Calculated properties

Crystal; Space group; System; Method; Remark; Incompressibility [GPa]
Co4N; Pm-3m; -; PBEsol; -; 253
BaPdPt2O6; Cmmm; at the lattice parameters of SrPdPt2O6; MACE-MPA-0 (machine-learned potential); -; 186
KZnSbBr2Cl4; C2; -; PET-OMat-S (machine-learned potential); -; 15
Na2H4GaO4Cl; P4/nmm; -; PBEsol; -; 33
Cs2NaGaBr6; Fm-3m; -; BEEF-vdW; -; 16
Rh2Pd3Pt3; C222; -; PET-OMAD-S (machine-learned potential); -; 246
RbBiSTe; R3m; -; LDA; -; 39
Rb2LiNF6; Fm-3m; -; LDA; -; 63
Ba5Mg; P4/mmm; -; HSE06; -; 10
Ni4Ag5Cu; P4/mmm; -; MACE-MPA-0 (machine-learned potential); -; 116
Ni3AlS4; I-42m; -; MACE-MPA-0 (machine-learned potential); -; 86
LaZr2Pb; Cmcm; at the lattice parameters of LaZr2Sn; MACE-MPA-0 (machine-learned potential); -; 67
Fe2Pd3Pt2Ni; Amm2; -; PET-OMat-S (machine-learned potential); -; 100
VTa2Se4; C2/m; -; PET-OMat-S (machine-learned potential); -; 80
UCuSb; P63/mmc; -; MACE-MPA-0 (machine-learned potential); doubtful: the cell is unstable against strain in DFT; 86
RbBe4As3; P4/mmm; -; PBEsol; -; 48
Cs2MgSnSe4; I-42m; on the lattice of Cs2MgSnTe4; PBEsol; -; 8
Li2MgPbS4; I-4; -; PET-MAD-S 1.6 (machine-learned potential); -; 37
Ta3Pd; Cmcm; -; PET-OMat-S (machine-learned potential); -; 191
YSc2InN; P4/mmm; -; MACE-MPA-0 (machine-learned potential); -; 88
Zr4TaC5; I4/m; -; r²SCAN; -; 252
TaGeSe2; P63/mmc; -; HSE06; -; 72
VMoF6; R-3; -; PET-OMat-S (machine-learned potential); -; 14
Si6H16O4P2; P-1; -; rVV10; -; 13
Rb2KNbO4; I-42m; -; SevenNet-0+D3(BJ) (machine-learned potential); -; 31
Mg3WPt12; P4/mmm; -; EAM (force field); -; 200
Ti2Co3Mg2; R3m; -; EAM (force field); doubtful: it relaxed to a cell whose proportions differ from the given one's by over 8%; 106
Ni5PtCu10; Cmmm; -; EAM (force field); -; 150
ordered Sn2Se2.5S0.5; C2/m; -; MACE-MPA-0 (machine-learned potential); -; 25
MoC; P63/mmc; on the lattice of MoN; r²SCAN; -; 418
BaSrIrZn6; P3m1; -; PET-OMat-S (machine-learned potential); doubtful: it relaxed to a cell whose proportions differ from the given one's by over 8%; 36
RaAg2SiSe4; I222; -; PET-MAD-S 1.6 (machine-learned potential); doubtful: it relaxed to a cell whose proportions differ from the given one's by over 8%; 43